Computed values

crystal & system & method & remark & log₁₀ of the net reaction rate per surface site (s⁻¹) at 150 °C, side reactions ignored & log₁₀ of the net reaction rate per surface site (s⁻¹) at 250 °C, side reactions ignored & log₁₀ of the net reaction rate per surface site (s⁻¹) at 350 °C, side reactions ignored \\
\hline
amorphous SiO2 with 4.1 OH per nm² & reaction [C2H3O2]* + AlMe3 → Me* + [C2H3O2]AlMe2 (AlMe3 = trimethylaluminium) at a full inhibitor layer of acetic acid (bound by AcOH + OH* → C2H3O2* + H2O; 3.4 per nm²), less one molecule per cell,, 1.45 nm² cell, gas at 10 Pa & transition-state theory on optB88-vdW//r²SCAN+rVV10 & not checked against measurements; from a constrained structure, not a true saddle; one patch of a glass that a learned potential made; the slab has a lower form; with estimated vibrations & -1.2 & -1.2 & -1.1 \\